At the EAM (force field) level, CoNi$_2$Cu [R3m] (ε_[11-20] = +1.2%, uniaxial) shows a volume of 11.2 Å³ per atom. At the LDA level, CdZn2O3 [P63mc] (+2.4% uniaxial strain along [0001], other dimensions held) (remark: doubtful: the gap is so narrow that the bands may be crossed or inverted) shows a calculated smallest direct gap of 0.040 eV. At the PBE level, cesium strontium iodide (CsSrI$_3$) [Pm-3m] shows a formation energy of -1.78 eV per atom. According to LDA, Ru$_2$Nb$_2$CN$_3$ [I4/mmm] (external pressure of 10 GPa) has a calculated band gap of 0.00 eV. According to PBE+D3(BJ), ZnHgI$_4$ [P-4m2] ((001)-plane biaxial strain: -2.4%) has a strain normal to the (001) plane of 2.718 %. At the MACE-MPA-0 (machine-learned potential) level, Y$_2$CoGa$_8$ [P4/mmm] (+2% strain along the [001] axis, no transverse cell relaxation) shows an energy relative to the unstrained cell of 2.836 meV/atom and a uniaxial stress, positive in tension of 2.418 GPa. At the WC level, CrWCN [R3m] shows a density of states within about 0.2 eV of the Fermi level of 0.265 states/eV per atom, a mean Fermi velocity of 3.940 10⁵ m/s, a spin polarisation near the Fermi level of -73.20 % and a largest spin moment on one atom of 1.229 μB. According to PBEsol, WMo$_2$ [Fmmm] (ε_[001] = -2%, uniaxial) has a longest distance from W to its first shell of neighbours of 2.738 Å and a mean transverse strain of 0.652 %. At the optB88-vdW level, a two-dimensional structure of In$_2$Sb$_2$STe$_5$ shows a formation energy of -0.17 eV per atom. According to PBEsol, RuIr [P-3m1] has a resistivity times mean free path, ρλ (in the basal plane) of 4.902 10⁻¹⁶ Ω m² and a resistivity times mean free path, ρλ (along c) of 5.805 10⁻¹⁶ Ω m². According to PBE, MnFeNi [Cm] (ε_[010] = +0.75%, uniaxial) has a longest distance from Fe to its first shell of neighbours of 2.535 Å and a mean transverse strain of -0.137 %. At the GFN1-xTB (tight binding) level, Ga2AlP3 [Imm2] shows a volume of 22.1 Å³ per atom. According to PET-OMat-S (machine-learned potential), Ca$_2$MnCuO$_6$ [P4/mmm] has a lowest optical phonon at the zone centre (negative if imaginary) of -201.5 cm⁻¹. According to PBEsol, CaHoPd$_2$ [Fm-3m] (remark: not the ground state) has a lattice constant a of 6.922 Å, a density of 8.369 g/cm³, a mean distance to the nearest neighbour of 2.997 Å, a shortest distance from Ho to its first shell of neighbours of 2.997 Å and a longest distance from Ho to its first shell of neighbours of 2.997 Å. According to PBE, SrAg$_2$ZrS$_4$ [Cmm2] has a bulk modulus of 42 GPa. At the vdW-DF-C09 level, CsKTeCl$_6$ [F-43m] shows an electron effective mass of 0.49 electron masses.